## rhombohedral RuOs3Si4 (R3, no. 146), gap: HSE06, wavelength: 589, thickness: 500
r²SCAN with independent particles and HSE06's gap, at 589 nm results
refractive index at 589 nm: 4.62
birefringence at 589 nm: 0.020